The reaction O-H* + Hf(OiPr)4 → O-Hf(OiPr)3* + iPrOH (Hf(OiPr)4 = tetraisopropoxohafnium) on a-SiO2 with an OH site density of 4.1 sites/nm² (1.45 nm² of surface per supercell) was studied in rev-vdW-DF2//r2SCAN+rVV10 (remark: r2SCAN+rVV10 missed its lab check on barriers; a lower path may exist; one patch of a glass that a learned potential made; the slab has a lower form), where its activation energy from the adsorbed state equals 0.31 eV and its ETS relative to the separated reactants equals -1.17 eV.
Within r2SCAN+rVV10, the reaction O-H* + MoCl5 → O-MoCl4* + HCl on a-TiO2 with an OH site density of 4.1 sites/nm² (1.46 nm² of surface per supercell) (remark: this method missed its lab check on barriers; includes a surface proton's move; one patch of a glass that a learned potential made) is found to have an activation energy from the adsorbed state of 0.53 eV.
The reaction SiHCl3(g) → SiHCl2* + Cl* (dissociative adsorption; SiHCl2 goes to the Ge atom and Cl to the Si atom) at the two atoms of one dimer (bare Si and bare Ge) on Si(001)-(2×1):H surface, apart from the reacting sites (slab model with a 2.36 nm² lateral cell) was studied in ωB97M-V//r2SCAN+rVV10 (remark: r2SCAN+rVV10 missed its lab check on barriers), where its activation barrier relative to the adsorbed state equals 0.28 eV, its ETS relative to separated reactants equals -0.25 eV, its reverse barrier equals 2.11 eV and its overall energy barrier (largest rise from any state to a later one) equals 0.28 eV.
The etch step (*N)2(*NH)SiH + HF(g) + H2O(g) → (*N)2(*NH)SiF + H2(g) + H2O(g) (HF replacing H, with H2O as the proton's relay) on β-Si3N4(0001) with 6.0 NH2 and 6.0 NH per nm² (1.50 nm² cell) was studied in HSE06-D3(BJ)//r2SCAN+rVV10 with a CCSD(T) cluster correction (remark: r2SCAN+rVV10 missed its lab check on barriers; a higher saddle may lie on the way), where its activation barrier relative to the adsorbed reactants equals 2.32 eV, its TS energy relative to isolated reactants equals 1.16 eV and its reverse barrier from the adsorbed products equals 3.15 eV.